Calculated properties

[r2SCAN + one-dimensional multiphonon theory with HSE06 coupling] rutile TiO2 (P42/mnm), vanadium (V, which isn't a vacancy) on Ti's site, net spin 1 μB at charge 0 and 2 μB at charge -1 (remark: depends on the cell's size; from an extrapolated curve; such values missed their lab check badly, and real capture can be far faster): electron trapping cross-section at 300 K, direct multiphonon mechanism, trap charge 0 before capture = 2.6e-16 cm²
[HSE06 + one-dimensional multiphonon theory] diamond cubic silicon (Fd-3m), pair made of gold at a substitutional site and an interstitial vanadium atom, net spin moment: 2 μB for charge +2, 1 μB for charge +1 (remark: may be a broken-symmetry spin state; such values missed their lab check badly, and real capture can be far faster): direct multiphonon hole capture cross-section at 300 K, charge state +1 = 5e-16 cm², direct multiphonon hole capture cross-section at 150 K, charge state +1 = 2.8e-16 cm², direct multiphonon hole capture cross-section at 450 K, charge state +1 = 5.9e-16 cm², direct multiphonon rate coefficient for hole capture at T = 300 K into the defect with initial charge q = +1 = 7.8e-09 cm³/s, apparent activation energy Eσ for hole capture at charge +1, from the cross-section near 300 K = 0.01 eV